Calculated properties

DFT (r2SCAN) predicts that Mn3SiC in Cmcm, no. 63 has a mean atoms-in-molecules (AIM) basin volume for Mn of 10.1 Å³, a mean atoms-in-molecules (AIM) basin volume for Si of 14.8 Å³ and a mean atoms-in-molecules (AIM) basin volume for C of 9.4 Å³.